crystal	space group	experiment	method	result
V2O5	P2_1/m	V2O5 (Pmmn): density 3.35 g/cm³ (298 K), cohesive energy 5.56 eV per atom	r²SCAN+rVV10	calculated density 3.42 g/cm^3; ΔE vs. competing phases 24 meV per atom; cohesive energy of the solid 5.93 eV atom⁻¹
CoV2O5	C2/c	-	r²SCAN+U	calculated density 4.14 g/cm^3; ΔE vs. competing phases 37 meV per atom
YSi2N3	P6_322	-	DFT (r2SCAN)	calculated density 4.08 g/cm^3; ΔE vs. competing phases 103 meV per atom; cohesive energy of the solid 5.99 eV atom⁻¹
SrCoSi	P4/nmm	-	DFT-PBEsol	calculated density 4.42 g/cm^3; ΔE vs. competing phases -30 meV per atom; D(E_F) 0.53 per eV per atom
Co2GaF7	C222_1	-	r²SCAN+U	calculated density 4.67 g/cm^3; ΔE vs. competing phases 32 meV per atom
SmPtGeBr7	P2_1/m	-	r²SCAN+rVV10	calculated density 5.19 g/cm^3; ΔE vs. competing phases 46 meV per atom
Mg19SiN10S2	P63/mmc	-	DFT (r2SCAN)	calculated density 2.60 g/cm^3; ΔE vs. competing phases 57 meV per atom; cohesive energy of the solid 3.74 eV atom⁻¹
CuAlSn2O6	C2/m	-	r²SCAN+rVV10	calculated density 6.01 g/cm^3; ΔE vs. competing phases 183 meV per atom; cohesive energy of the solid 5.11 eV atom⁻¹